Computed values

zinc-blende GaAs [F-43m], B on Ga's site next to Sn on Ga's site, charge +1, atom: As with 1 B at 2.17 Å, 2 Ga at 2.51 Å and 1 Sn at 2.63 Å, 2.2 Å from the defect by PBEsol ΔSCF on r2SCAN geometries (remark: such values missed their lab check; one k-point can split like atoms by about 0.3 eV) → As 3d core-level shift (CLS) referenced to the ideal bulk crystal 0.63 eV